Simulation summary

Compound & Space group & Case & Theory & Remark & Conduction band minimum below the vacuum level [eV] & measured \\
\hline
O$_2$Si(110) surface & No. 82 & slab thickness = 6.3 Å & PBE+D3 & - & 4.64 & O2Si (phase not stated): electron affinity = 0.9 eV \\
AgBiP$_2$S$_6$ & - & ultrathin sheet & r2SCAN & doubtful & 4.14 & - \\
O$_2$Sn(100) surface & No. 87 & slab thickness = 10.7 Å & PBEsol+D3(BJ) & - & 6.36 & O2Sn (phase not stated): electron affinity = 4.3 eV (conduction band minimum relative to vacuum) \\
rutile (O$_2$Ti) & - & (001) face, slab thickness = 7.4 Å & r2SCAN & - & 4.00 & O2Ti (rutile, P42/mnm): electron affinity = 4 eV \\
TiWO5 & Pmn21 & (100) surface, 9.5 Å film & r2SCAN & - & 5.39 & - \\
AlO$_3$Sc(11$\bar{2}$0) surface & No. 161 & slab thickness = 10.2 Å & PBE & - & 2.76 & - \\
MgCdZn2O4 & Cm & (010) surface, 6.8 Å film & HSE06@PBE & - & 4.27 & - \\
Ge2SiN4 & P21/m & (010) surface, 7.6 Å film & LDA & - & 5.25 & - \\
S$_{10}$Sn$_4$Ti & No. 12 & ultrathin sheet, 2 ML & LDA & - & 6.12 & - \\
WMoS2O2 & - & sheet & TPSS & - & 4.28 & - \\
AlSb(110) surface & - & slab thickness = 6.6 Å & HSE06 & - & 4.75 & electron affinity = 3.65 eV (single crystal, (110) face, photoelectric threshold minus gap) \\
SSeZn$_2$(11$\bar{2}$0) surface & No. 156 & slab thickness = 9.9 Å & r2SCAN & - & 3.45 & - \\
PbSnTe$_2$(11$\bar{2}$0) surface & No. 166 & slab thickness = 9.0 Å & HSE06 & - & 3.77 & - \\
CuTlSe2 & I-42d & (110) surface, 8.3 Å film & HSEsol & - & 4.75 & - \\
rock-salt BaO & Fm-3m & (110) surface, 7.8 Å film & PBEsol & - & 1.04 & BaO (Fm-3m): electron affinity = 1.3 eV \\
4H-ZnS & P63mc & (11-20) surface, 9.6 Å film & RPBE & - & 3.20 & ZnS (zincblende, F-43m): electron affinity = 3.9 eV \\